Simulation summary

| Compound | Symmetry | Case | Theory | Remark | Result |
|---|---|---|---|---|---|
| m-hafnium oxide | - | copper interstitial defect (Cu_i), charge +2, spin 1/2, about Ci symmetry, nucleus: O with 1 Cu at 1.91 Å and 3 Hf at 2.15 to 2.21 Å, 1.91 Å from the atom with the most spin, mean of 2 alike | DD-PBE0 on HSE06 geometries | - | isotropic ¹⁷O hyperfine constant A_iso -39.3 MHz; axial component of the ¹⁷O hyperfine tensor, (A∥ − A_iso)/2 -16.7 MHz; oxygen-17 quadrupole coupling constant (QCC) -3.33 MHz; N↑ − N↓ in the atom's Voronoi cell 0.093 electrons |
| InGaZnO4 | P2/m | Ir on Ga's site, Ga and Zn ordered in rows, charge +1, spin 1/2, about Cs symmetry, nucleus: O with 1 Ir at 2.01 Å and 3 In at 2.21 to 2.29 Å, 2.01 Å from the atom with the most spin | PBEsol on HSE06 geometries | - | isotropic ¹⁷O hyperfine constant A_iso -1.00 MHz; axial component of the ¹⁷O hyperfine tensor, (A∥ − A_iso)/2 -1.57 MHz; oxygen-17 quadrupole coupling constant (QCC) -4.05 MHz; N↑ − N↓ in the atom's Voronoi cell 0.010 electrons |
| α-quartz silica | P3221 | carbon-copper pair (C_Si–Cu_i), charge +2, spin 1/2, about C1 symmetry, nucleus: O with 2 Si at 1.62 to 1.64 Å, 2.49 Å from the atom with the most spin | PBEsol on HSE06 geometries | - | isotropic ¹⁷O hyperfine constant A_iso -8.28 MHz; axial component of the ¹⁷O hyperfine tensor, (A∥ − A_iso)/2 -2.50 MHz; oxygen-17 quadrupole coupling constant (QCC) -4.60 MHz; N↑ − N↓ in the atom's Voronoi cell 0.013 electrons |
| baddeleyite (zirconia) | - | oxygen-oxygen pair (O_i–O_i), charge +1, spin 1/2, about C1 symmetry, nucleus: O with 3 Zr at 2.07 to 2.15 Å and 1 O at 2.24 Å, 2.24 Å from the atom with the most spin | DD-PBE0 on HSE06 geometries | - | isotropic ¹⁷O hyperfine constant A_iso -26.1 MHz; axial component of the ¹⁷O hyperfine tensor, (A∥ − A_iso)/2 -26.6 MHz; oxygen-17 quadrupole coupling constant (QCC) -1.51 MHz; N↑ − N↓ in the atom's Voronoi cell 0.157 electrons |
| alpha-alumina | R-3c | oxygen vacancy (V_O), charge -1, spin 1/2, about C1 symmetry, nucleus: O with 4 Al at 1.84 to 1.95 Å, 3.15 Å from the atom with the most spin | DFT-HSE06 | this charge is never the stable one | isotropic ¹⁷O hyperfine constant A_iso -25.3 MHz; axial component of the ¹⁷O hyperfine tensor, (A∥ − A_iso)/2 -2.25 MHz; oxygen-17 quadrupole coupling constant (QCC) 1.79 MHz; η_EFG 0.80; N↑ − N↓ in the atom's Voronoi cell 0.022 electrons; s-projected spin magnetization within the atom's PAW sphere 0.003 electrons |
| zinc oxide | - | vacancy-vacancy pair (V_O–V_O), charge +1, spin 1/2, about C1 symmetry, nucleus: O with 4 Zn at 1.93 to 2.01 Å, 3.22 Å from the atom with the most spin | PBEsol on HSE06 geometries | this charge is never the stable one | isotropic ¹⁷O hyperfine constant A_iso -19.0 MHz; axial component of the ¹⁷O hyperfine tensor, (A∥ − A_iso)/2 -3.94 MHz; oxygen-17 quadrupole coupling constant (QCC) -0.84 MHz; N↑ − N↓ in the atom's Voronoi cell 0.028 electrons |
| sinoite (disilicon dinitride oxide) | - | vacancy-vacancy pair (V_N–V_Si), charge 0, spin 1/2, about C1 symmetry, nucleus: O with 2 Si at 1.66 Å, 3.0 Å from the atom with the most spin | r2SCAN on HSE06 geometries | in a test radical the isotropic part was over 25% off the all-electron value | isotropic ¹⁷O hyperfine constant A_iso -8.97 MHz; axial component of the ¹⁷O hyperfine tensor, (A∥ − A_iso)/2 -2.14 MHz |